Simulation summary

| Crystal | Case | Theory | Remark | Quadrupole coupling C_Q of ¹⁷O [MHz] |
|---|---|---|---|---|
| amorphous Ga-Zn oxide (Ga:Zn = 2:1) | O atom (bonded to 1 Ga and 2 Zn; 3.13 Å from the defect) at an O vacancy (charge 0; the missing O was bonded to 2 Ga and 1 Zn; nearest metals Ga at 1.5 Å, Ga at 1.6 Å, Zn at 1.6 Å, Zn at 3.7 Å and Ga at 3.8 Å) | LAK on r2SCAN geometries | such values missed their lab check; a learned potential made the glass; the sign means little, as η is near 1 | -4.96 |